r2SCAN+SOC run on Ca2AgN (Cmcm), neutral B interstitial, 32-atom cell, from the pure elements (remark: doubtful: it includes the strain energy of another functional's geometry) finished: formation enthalpy = 0.4 eV
r2SCAN run on ScMnAsO (P4/nmm), V_O⁰ center, relative to the pure elements, supercell of 32 atoms finished: formation enthalpy = 5.6 eV
HSE06 run on Sc₂Cu₂Bi (P4/mbm), Sc_Bi⁰ center, relative to the pure elements, supercell of 30 atoms (remark: doubtful: it includes the strain energy of another functional's geometry) finished: formation enthalpy = 1.2 eV
PBEsol run on In₂Ga₄As₅Sb (Pm), As_Ga⁰ center (site 2 of 4), relative to the pure elements, supercell of 24 atoms finished: formation enthalpy = 1.7 eV
MS0 run on ordered InP₀.₅Sb₀.₅ (Pm), V_Sb⁰ center (site 2 of 3), relative to the pure elements, supercell of 24 atoms (remark: doubtful: it includes the strain energy of another functional's geometry) finished: formation enthalpy = 2.4 eV
SevenNet-0 (machine-learned potential) run on Hf₄PtSe₆Te₄ (P3m1), V_Hf⁰ center (site 4 of 4), relative to the pure elements, supercell of 45 atoms (remark: doubtful: it includes the strain energy of another functional's geometry) finished: formation enthalpy = 3.7 eV
PET-OMat-S (machine-learned potential) run on Y₆Rh₅Pd (Cmmm), Pd_Rh⁰ center (site 2 of 3), relative to the pure elements, supercell of 36 atoms finished: formation enthalpy = -0.1 eV
PET-OMat-S (machine-learned potential) run on La₈AgGa₂ (P1̄), Gaᵢ⁰ center, relative to the pure elements, supercell of 33 atoms (remark: doubtful: a label or description may not fit the structure that was computed) finished: formation enthalpy = -0.6 eV
HSE06 run on Ni4AuGa3 (P4/mmm), neutral Ga vacancy (site 3 of 3), 32-atom cell, from the pure elements (remark: doubtful: it includes the strain energy of another functional's geometry) finished: formation enthalpy = 1.8 eV
MACE-MPA-0 (machine-learned potential) run on ScNi₄Cu (F4̄3m), Sc_Cu⁰ center, relative to the pure elements, supercell of 24 atoms finished: formation enthalpy = -1.3 eV
r2SCAN+SOC run on La₃Rh₉P₂ (P3̄m1), V_La⁰ center (site 2 of 2), relative to the pure elements, supercell of 28 atoms (remark: doubtful: it includes the strain energy of another functional's geometry) finished: formation enthalpy = 6.0 eV
MACE-MPA-0 (machine-learned potential) run on Y₄RuIr₂ (R3̄m), V_Y⁰ center (7-fold site), relative to the pure elements, supercell of 28 atoms finished: formation enthalpy = 3.6 eV
HSE06 run on Pd8In2Bi (P4/mmm), neutral In interstitial, 33-atom cell, from the pure elements (remark: doubtful: it includes the strain energy of another functional's geometry) finished: formation enthalpy = 0.1 eV
PBEsol run on RbPb2Br5 (I4/mcm), neutral Rb vacancy, 32-atom cell, from the pure elements finished: formation enthalpy = 4.6 eV
PET-OMat-S (machine-learned potential) run on Zr₃Ni₄Bi₂Sb₂ (Fmm2), V_Zr⁰ center (site 1 of 2), relative to the pure elements, supercell of 33 atoms finished: formation enthalpy = 2.9 eV
PBEsol run on TiMoCo₆ (P4/mmm), V_Ti⁰ center, relative to the pure elements, supercell of 32 atoms finished: formation enthalpy = 4.6 eV
PBEsol run on HfSn₂SiO₈ (I4̄m2), V_Si⁰ center, relative to the pure elements, supercell of 48 atoms finished: formation enthalpy = 13.6 eV
r2SCAN run on CsRbHgTe (F4̄3m), Rb_Cs⁰ center, relative to the pure elements, supercell of 32 atoms finished: formation enthalpy = 0.0 eV
PBEsol run on Zr₂TaS₆, V_S⁰ center (next to 2 Ta and 1 Zr) in a sheet, relative to the pure elements, supercell of 27 atoms finished: formation enthalpy = 2.4 eV
PBEsol run on ordered YIn₀.₅Al₀.₅N₂ (Pm), V_N⁰ center (site 4 of 4), relative to the pure elements, supercell of 32 atoms finished: formation enthalpy = 2.1 eV
LDA run on Ga₅N₄P (R3m), V_Ga⁰ center (site 2 of 5), relative to the pure elements, supercell of 30 atoms (remark: doubtful: it includes the strain energy of another functional's geometry) finished: formation enthalpy = 6.0 eV
PBEsol run on PtIn₅ (I4/mcm), V_In⁰ center (10-fold site), Pt-rich case, periodic cell with 24 atoms (remark: doubtful) finished: formation enthalpy = 0.2 eV
PET-OMAD-S (machine-learned potential) run on Mg2HgZn2Te5 (Imm2), neutral Te vacancy (next to 2 Hg and 2 Zn), 30-atom cell, from the pure elements finished: formation enthalpy = 1.7 eV
PET-MAD-S 1.6+D3(BJ) (machine-learned potential) run on SrRh2P2 (P3221), neutral Rh vacancy (site 1 of 2), 30-atom cell, from the pure elements finished: formation enthalpy = 2.8 eV